Crystal	Space group	Theory	Remark	Enthalpy of mixing ΔH_mix from the I4/mmm end members W3S2 and W3Se2 [meV/atom]
ordered W3Se0.5S1.5	Amm2	OFR2	doubtful: it includes the strain energy of another functional's geometry	5.312